| Crystal | Symmetry | System | Method | Remark | Result |
|---|---|---|---|---|---|
| amorphous phase of In-Ga-Zn-O with 2:1:1 cation stoichiometry | - | In atom (bonded to 5 O; to 6 O without the defect; 3.56 Å from the defect) at an O vacancy holding two H (charge 0; as two H on metals; the missing O was bonded to 1 In, 2 Ga and 1 Zn; nearest metals Ga at 1.7 Å, Zn at 1.8 Å, In at 2.2 Å, Ga at 3.1 Å and In at 3.7 Å) | DFT-r2SCAN | such values missed their lab check, which had only other elements; a learned potential made the glass; the sign means little, as η is near 1 | ¹¹⁵In NQCC (C_Q) 174 MHz; EFG asymmetry parameter η 0.99 |
| gas-phase proton-transfer reaction MoCl₂I₂ + HI → MoClI₃ + HCl | - | - | ωB97X-D3(BJ) | - | length of the new molybdenum–iodine bond in the first reaction product 2.53 Å; Mayer bond order of the new Mo-I bond in the first product 1.27; q_Mo (Hirshfeld, product 1) 0.41 e; H-Cl distance (new bond, second product) 1.28 Å; Mayer bond order (MBO) of the newly formed H–Cl bond in the second product 0.99 |
| ferroelectric Pca2_1 Hf₀.₅Zr₀.₅O₂(001) film sandwiched between W(110) electrodes under short-circuit conditions | - | 8 cation planes thick, ordered alloy, bcc W strained to fit the film, abrupt single-domain model, polarization counted from cubic fluorite, with Mo in place of the metal of the electrode's first plane at its top interface, polarized away from the top interface, at the interface that the polarization points toward | r2SCAN+rVV10 | not checked against measurements | areal density of contacts between oxygen in the film and tungsten in the electrode 8.8 per nm²; shortest distance from a film oxygen atom to an electrode tungsten atom 2.02 Å; mean contact distance between the film's oxygen and the electrode's tungsten atoms 2.09 Å; areal density of contacts between zirconium in the film and tungsten in the electrode 15.1 per nm²; shortest distance from a film zirconium atom to an electrode tungsten atom 2.82 Å; mean contact distance between the film's zirconium and the electrode's tungsten atoms 3.26 Å |
| hafnon (HfSiO₄) | - | Co at the Hf position, charge -1, spin 2, about C2v symmetry, nucleus: O with 1 Si at 1.62 Å, 1 Hf at 2.10 Å and 1 Co at 2.12 Å, 2.12 Å from the atom with the most spin, mean of 2 alike | DFT-HSE06 | - | site-projected net spin of p character (PAW sphere) 0.107 electrons |
| α-Al₂O₃ | - | La-F pair (La_Al–F_O), spin-1/2 center with charge 0 and roughly C1 symmetry | PBEsol on HSE06 geometries | this charge is never the stable one | total spin-up minus spin-down population of the Al atoms 0.40 electrons; total spin-up minus spin-down population of the F atoms 0.12 electrons; total spin-up minus spin-down population of the La atoms 0.20 electrons; total spin-up minus spin-down population of the O atoms 0.28 electrons |
| InP | F-43m | Si on In's site at the P core of the perfect 60° dislocation, Burgers vector 1/2⟨110⟩, line along ⟨110⟩, glide plane (111), core structure: glide set, with a 5/7 ring and a single period, one defect per 16.7 Å of line | HSE06 on r2SCAN geometries | not checked against measurements | stable q (core site, E_F 63% of the way from VBM to CBM) 1 e; lowest-formation-energy charge state in the bulk crystal, E_F − E_V = 63% of E_g 1 e |
| SiO₂ on Si(110) | - | Si dangling bond (backed by three Si, a centre of the Pb family) with added F near the interface, 0.9 Å on the silicon side of interface no. 2 | DFT-HSE06 | one site in one model; the site was built around H, so may be tight; a lower structure may be missing; not checked against measurements | binding energy E_b (> 0 if bound) with respect to the F interstitial 7.8 Å deep in Si, for E_F at the Si VBM 2.04 eV; binding energy E_B (reference: F interstitial 7.8 Å into the Si, E_F = (E_C + E_V)/2 in Si, positive means bound) 2.76 eV; binding energy relative to interstitial F at a depth of 7.8 Å in the Si (positive if bound) with the Fermi level at the Si conduction band minimum 2.70 eV |
| A-type La₂O₃ | - | Zr-N pair (Zr_La–N_O), charge +3, spin 1/2, on the O site with 4 La at a mean 2.39 Å, about C1 symmetry, nucleus: Zr with 5 O at 2.08 to 2.17 Å and 1 N at 2.25 Å, part of the defect, 2.25 Å from the atom with the most spin | DFT-HSE06 | the isotropic part is numerically unsure by about 3 MHz; the isotropic part lacks core polarization | A(⁹¹Zr) principal value (smallest in magnitude) 0.77 MHz; ⁹¹Zr principal hyperfine coupling constant of intermediate magnitude 5.38 MHz; ⁹¹Zr principal hyperfine coupling constant of largest magnitude 6.46 MHz |
| reaction Hf(cyclo[CCHCHCHCH])Cp(NH)* → Hf(cyclo[CCHCHCHCH])(NH)* + (Cp)* on Hf/N-terminated HfN(100) | - | - | RPBE//rev-vdW-DF2 | this method puts whole depositions too far uphill | ΔE_rxn (species adsorbed separately) 0.49 eV |
| TiN(111), with a full layer of F in the places of the next N | - | recoil ejection of F from the surface, outward normal impulse on the fluorine atom, bound to the surface via 3 titanium neighbors and recessed 0.02 Å from the highest atom, recoil energy 7.286 eV, one trajectory in a 0.93 nm² cell at 0 K | r2SCAN molecular dynamics | - | restoring force on F at 6.41 fs 2.98 eV/Å; restoring force on F at 13.59 fs 2.91 eV/Å; restoring force on F at 20.55 fs 2.33 eV/Å; restoring force on F at 30.39 fs 1.64 eV/Å; restoring force on F at 42.17 fs 0.92 eV/Å; restoring force on F at 53.34 fs 0.54 eV/Å |
| polar o-phase (Pca21) Hf₀.₅Zr₀.₅O₂ (100) film with 6 layers of metal ions and vacuum on both sides | - | polar axis c, Hf and Zr in alternate planes, 1×2 cell, bare, doped with 1 Ce for Hf per 51 Å² cell, dopants in the middle layers | PBEsol on r2SCAN+rVV10 geometries | not checked against measurements; its sign can depend on which middle layer the dopants took | change in vacuum level difference upon doping (initially higher-E_vac face minus initially lower-E_vac face) 0.04 eV |
| reaction MoO2(acac)2* → MoO2(acac)* + acac* on Mo(321) precovered with 16.2 B per nm² | - | 1.67 nm² cell, acac: acetylacetonate | rev-vdW-DF2 | the barrier may be too high, as the path starts above the reactants' lowest state | length of the breaking Mo-O bond in the transition state 2.32 Å; TS imaginary mode frequency with a frozen slab (absolute value) 93 cm⁻¹; net QTAIM charge on the adsorbate in the transition state -1.67 e; ΔZPE‡ (forward) -0.02 eV |
| outward H migration at the Ni-terminated (100) surface of Ni₂Si in its δ phase | - | axes b < a < c, the most weakly bound atom of an adsorbed layer of 9.6 H atoms/nm² (5 per cell), with the others left on the surface, from its most stable site up to 2.15 Å deep to that on the surface, no tunneling | r2SCAN+rVV10 + harmonic transition-state theory on rescaled rev-vdW-DF2 geometries and vibrations | not checked against measurements | log₁₀ k (T = 200 °C, k in s⁻¹) 8.2; log₁₀ k (T = 300 °C, k in s⁻¹) 9.0; log₁₀ k (T = 400 °C, k in s⁻¹) 9.6 |
| orthorhombic Sb₂Se₃ | Pnma, orthorhombic | Zn at an interstitial site | DD-RSH-CAM | a further charge may be stable; a lower state may be missing; this method missed its lab check | maximum stable charge state 2 e; minimum stable charge q_min 0.00 e |
| α-cristobalite SiO2(101) with 4.9 single silanols per nm² | - | reaction O-Zr(MeCp)2(OMe)* + O3 → O-Zr(MeCp)(OMe)(MeCpO3)* (oxidant's insertion; following O-H* + Zr(MeCp)2Me(OMe) → O-Zr(MeCp)2(OMe)* + CH4; the grafted Zr is bonded to one O of the surface), 1.63 nm² cell | transition-state theory on rev-vdW-DF2//r2SCAN+rVV10 | not checked against measurements; one determinant describes ozone poorly | base-10 logarithm of the rate constant (s⁻¹) at 100 °C, with the adsorbed state as the initial state 11.3; base-10 logarithm of the rate constant (s⁻¹) at 200 °C, with the adsorbed state as the initial state 11.6; base-10 logarithm of the rate constant (s⁻¹) at 300 °C, with the adsorbed state as the initial state 11.8; base-10 logarithm of the rate constant (s⁻¹) at 400 °C, with the adsorbed state as the initial state 11.9 |
| polar orthorhombic (Pca21) ZrO2 with Si on 3.12% of the cation sites and Ce on 3.12% of the cation sites | - | stress-free, one quasi-random Zr30SiCeO64 cell | r2SCAN+rVV10 | - | ECN(Si) 5.4; average first-shell bond length of Si 1.825 Å; ECN(Zr) 6.6; average first-shell bond length of Zr 2.140 Å; ECN(Ce) 6.7; average first-shell bond length of Ce 2.259 Å |
| a-InGaO (In:Ga = 2:1) | - | O atom (bonded to 3 In; 3.24 Å from the defect) at an O vacancy (charge +2; the missing O was bonded to 4 In; nearest metals In at 1.8 Å, In at 2.3 Å, In at 2.5 Å, In at 2.8 Å and Ga at 3.5 Å) | HSE06 on r2SCAN geometries | such values missed their lab check; a learned potential made the glass; includes a lasting rearrangement of the glass | ¹⁷O quadrupole coupling constant (C_Q) 5.83 MHz |
| zirconium in place of an ruthenium atom in amorphous Ru₃₇Ta₃₇N₂₆ | - | avg. over sites | DFT-r2SCAN | not checked against measurements; a learned potential made the glass; only 2 sites gave a value | substitution energy relative to bulk Zr and bulk Ru -0.31 eV |
| a-InZnO (In:Zn = 1:1) | - | O atom (bonded to 2 In and 2 Zn at 2.04 to 2.22 Å), pristine structure from quench run 5 | HSE06 on r2SCAN geometries | such values missed their lab check; a learned potential made the glass | ¹⁷O quadrupole coupling constant (C_Q) 1.74 MHz |
| polar o-ZrO₂ co-doped with cation-site Ta (6.25%) and anion-site N (3.12%) | - | fully relaxed Zr₃₀Ta₂O₆₂N₂ supercell, one special quasi-random structure | HSE06 on r2SCAN+rVV10 geometries | not checked against measurements | calculated E_g (counting any defect levels) 4.8 eV |
| 4H-SiC | - | vanadium at the Si position neighboring B at the Si position, 4H polytype, charge -1, spin 1/2, on the hexagonal site of Si and the quasi-cubic site of Si, about C1 symmetry, nucleus: V with 4 C at 1.95 to 2.02 Å, part of the defect and with the most spin | DD-PBE0 on HSE06 geometries | transition-metal guests' couplings missed their lab check; the orbital term is left out, and may be large | A_iso(⁵¹V) -60.6 MHz; dipolar ⁵¹V hyperfine coupling T (A∥ = a_iso + 2T) -80.4 MHz |
| Li-doped polar orthorhombic Hf₀.₅Zr₀.₅O₂ (Pca2₁) with Li on 6.25% of cation sites and charge-compensating vacancies on 4.69% of O sites | - | unstressed, one Hf₁₅Zr₁₅Li₂O₆₁ special quasi-random structure, single-domain, long axis labelled 1, positive 3 along the polarization relative to the fluorite parent phase | DFT-r2SCAN | not checked against measurements; the polar phase is strongly distorted | elastic modulus C44 66 GPa; elastic modulus C55 58 GPa; elastic modulus C66 77 GPa |
| Sn | I4₁/amd, tetragonal | β-Sn structure, uniaxial tension along [001], other stress components relaxed | DFT-r2SCAN | - | strain energy at 1% tensile strain 0.6 meV per atom; strain energy at 2.5% tensile strain 3.6 meV per atom |
| amorphous HfO₂ with 6.7 OH groups/nm² | - | surface Hf atom (bonded to 6 O, and to F of the adsorbate; 3.3 Å below the adsorbate-free surface's top heavy atom) beside intact adsorbed SiMe3F, surface concentration Γ = 0.84 nm⁻² | r2SCAN ΔSCF on r2SCAN+rVV10 geometries | its lab check passed, but had no case like this; one small patch, and a learned potential made the glass; less sure for a transition metal in a compound | Hf 4f7/2 core-level shift with respect to the substrate line 0.32 eV; Hf 4f7/2 XPS shift due to initial-state effects, measured from the substrate's own peak 0.22 eV; Hf 4f7/2 final-state shift vs. the substrate line 0.10 eV |